Calculated properties

Q: What does a search for hops corrected in HSE06 (with a learned potential, which alone relaxed some or all structures) give for pyrochlore Y2Ge2O7 (No. 227)?
A: The E_m (Cu_i, lowest-barrier path, HSE06) is 1.96 eV.

Task: estimate the a search for hops corrected in HSE06 (with a learned potential, which alone relaxed some or all structures) result for Ca2V2O7 (P-1).
Answer: E_m (Cu_i, lowest-barrier path, HSE06) 0.83 eV

Task: estimate the a search for hops corrected in HSE06 (with a learned potential, which alone relaxed some or all structures) result for Dy2Mn2O7 (Fd-3m) (ion: Cu, by: interstitial, directions: 1).
Answer: E_m (Cu_i, lowest-barrier path, HSE06) 1.99 eV

Q: What does HSE06 (on a learned potential's structures, which DFT didn't relax again where its forces were small, with any size correction from that potential's own relaxations, and in HSEsol's lattice) give for As2 Mg2 O7 (No. 227) (ion: Cu, by: interstitial, directions: 1)?
A: The E_m (Cu_i, lowest-barrier path, HSE06) is 2.25 eV.

Q: What does a search for hops corrected in HSE06 (with a learned potential, which alone relaxed some or all structures) give for Mg1 O8 Sc2 Si2 (No. 14) (ion: Cu, by: interstitial, directions: 1)?
A: The E_m (Cu_i, lowest-barrier path, HSE06) is 2.67 eV.

Q: What does a search for hops corrected in HSE06 (with a learned potential, which alone relaxed some or all structures) give for beta-HfB2O5 (ion: Cu, by: interstitial, directions: 1)?
A: The E_m (Cu_i, lowest-barrier path, HSE06) is 4.24 eV.

Q: What does HSE06 (on a learned potential's structures, which DFT didn't relax again where its forces were small, with any size correction from that potential's own relaxations, and in HSE06's lattice) give for Li4 O5 Te1 (No. 2) (ion: Cu, by: interstitial, directions: 1)?
A: The E_m (Cu_i, lowest-barrier path, HSE06) is 0.61 eV.

Task: estimate the HSE06 (on a learned potential's structures, which DFT didn't relax again where its forces were small, with any size correction from that potential's own relaxations, and in HSE06's lattice) result for MgMnO3 ilmenite (ion: Cu, by: interstitial, directions: 1).
Answer: E_m (Cu_i, lowest-barrier path, HSE06) 2.45 eV